{"formula": "rhombohedral tin triphosphide (SnP₃)", "sg": "R3̄m", "case": "(101̄1) face, film 5.4 angstroms in thickness", "xc": "PBEsol", "specific surface energy [J/m2]": 0.40}
{"formula": "orthorhombic FeCoPd₂", "sg": "Pmmm", "case": "(1 1 0) face, film 4.4 angstroms in thickness", "xc": "EAM (force field)", "specific surface energy [J/m2]": 1.63}
{"formula": "InGa3P2As2", "sg": "Cm", "case": "(010) surface, 4.0 Å film", "xc": "PBEsol", "specific surface energy [J/m2]": 0.58}
{"formula": "monoclinic ordered Hf₀.₅Ti₀.₅MoSi₂", "sg": "C2/m", "case": "(1 0 0) face, film 6.3 angstroms in thickness", "xc": "PET-OMAD-S (machine-learned potential)", "specific surface energy [J/m2]": 2.46}
{"formula": "orthorhombic W₂Mo", "sg": "Fmmm", "case": "(0 1 0) face, film 11.1 angstroms in thickness", "xc": "PBE", "remark": "doubtful: it includes the strain energy of another functional's geometry", "specific surface energy [J/m2]": 3.09}
{"formula": "TaNbRu2", "sg": "P4/mmm", "case": "(110) surface, 4.3 Å film", "xc": "PBEsol", "specific surface energy [J/m2]": 2.58}
{"formula": "trigonal VSiC₂", "sg": "P3m1", "case": "(112̄0) face, film 4.7 angstroms in thickness", "xc": "PET-OMat-S (machine-learned potential)", "specific surface energy [J/m2]": 2.16}
{"formula": "AlBN2", "sg": "P3m1", "case": "(11-20) surface, 10.0 Å film", "xc": "PET-MAD-S 1.6+D3(BJ) (machine-learned potential)", "specific surface energy [J/m2]": 1.23}
{"formula": "tetragonal Ta₂V", "sg": "I4/mmm", "case": "(1 1 0) face, film 6.7 angstroms in thickness", "xc": "PET-MAD-S 1.6 (machine-learned potential)", "specific surface energy [J/m2]": 2.71}
{"formula": "triclinic PdBiSb", "sg": "P1̄", "case": "(0 1 0) face, film 10.9 angstroms in thickness", "xc": "LDA", "remark": "doubtful: it includes the strain energy of another functional's geometry", "specific surface energy [J/m2]": 0.56}
{"formula": "tetragonal TiCoNiAl", "sg": "P4mm", "case": "(1 1 0) face, film 6.2 angstroms in thickness", "xc": "PBEsol", "specific surface energy [J/m2]": 1.83}
{"formula": "rhombohedral PtAu", "sg": "R3̄m", "case": "(101̄0) face, film 6.6 angstroms in thickness", "xc": "MACE-MPA-0 (machine-learned potential)", "specific surface energy [J/m2]": 1.22}
{"formula": "alpha-germanium telluride", "sg": "R3m", "case": "(112̄0) face, film 8.5 angstroms in thickness", "xc": "RPBE", "specific surface energy [J/m2]": 0.19}
{"formula": "rock-salt zirconium nitride", "case": "(0 0 1) face, film 4.6 angstroms in thickness", "xc": "PBE", "remark": "doubtful: it includes the strain energy of another functional's geometry", "specific surface energy [J/m2]": 1.36}
{"formula": "hcp silver", "sg": "P6₃/mmc", "case": "(0001) face, film 7.2 angstroms in thickness", "xc": "PET-OMat-S (machine-learned potential)", "specific surface energy [J/m2]": 0.72, "measured": "Ag (Fm-3m): mean surface energy 1.12 J/m² (at the melting point)"}
{"formula": "monoclinic SnGeSiN₄", "sg": "P2₁/m", "case": "(0 1 0) face, film 4.7 angstroms in thickness", "xc": "r2SCAN", "specific surface energy [J/m2]": 2.19}
{"formula": "orthorhombic Ga₃PBi₂", "sg": "Imm2", "case": "(1 0 0) face, film 8.5 angstroms in thickness", "xc": "PET-OMAD-S (machine-learned potential)", "specific surface energy [J/m2]": 0.41}
{"formula": "InTe", "sg": "C2/m", "case": "(110) surface, 12.4 Å film", "xc": "PBE", "remark": "doubtful: it includes the strain energy of another functional's geometry", "specific surface energy [J/m2]": 0.08}
{"formula": "hexagonal cobalt(II) telluride (CoTe)", "sg": "P6₃/mmc", "case": "(112̄0) face, film 5.9 angstroms in thickness", "xc": "PET-OMat-S (machine-learned potential)", "specific surface energy [J/m2]": 0.59}
{"formula": "TiSi", "sg": "Cmmm", "case": "(100) surface, 3.6 Å film", "xc": "PET-OMAD-S (machine-learned potential)", "specific surface energy [J/m2]": 1.61}
{"formula": "rhombohedral Ir₄Cd", "sg": "R3̄m", "case": "(101̄1) face, film 9.5 angstroms in thickness", "xc": "LDA", "remark": "doubtful: it includes the strain energy of another functional's geometry", "specific surface energy [J/m2]": 3.06}
{"formula": "monoclinic ordered Hg₀.₇₅Zn₀.₂₅Se₀.₅Te₀.₅", "sg": "Cm", "case": "(0 1 0) face, film 6.6 angstroms in thickness", "xc": "MACE-MPA-0 (machine-learned potential)", "specific surface energy [J/m2]": 0.12}
{"formula": "orthorhombic cadmium diphosphide (CdP₂)", "sg": "Pna2₁", "case": "(0 1 0) face, film 8.2 angstroms in thickness", "xc": "PBE", "specific surface energy [J/m2]": 0.66}
{"formula": "orthorhombic TaWSi₄", "sg": "Cmmm", "case": "(1 0 0) face, film 4.6 angstroms in thickness", "xc": "vdW-DF-C09", "remark": "doubtful: it includes the strain energy of another functional's geometry", "specific surface energy [J/m2]": 2.62}